Calculated properties

* a single Ru adatom on Ir(100): r2SCAN+rVV10 distance to the nearest Ir atom (at the easiest hop's saddle) 2.36 Å, height above the clean surface's outermost atom (at the easiest hop's saddle) 1.88 Å, Bader charge (at the easiest hop's saddle) 0.34 e, magnitude of its Hirshfeld spin moment (at the easiest hop's saddle) 2.36 μB